DFT results

Formula; Space group; Case; Theory; Magnetic moment [μB/atom]
Fe2S3N; C2/m; C2/m order with 0% unlike pairs; BEEF-vdW; 0.17
Mn2Pd4SiGe; Amm2; spins alternating (110) planes; GGA-PBEsol; 0.00
manganese distannide; I4/mcm; -; HSE; 1.04
Cr4AgZnSe8; F-43m; -; PBEsol+SOC; 0.79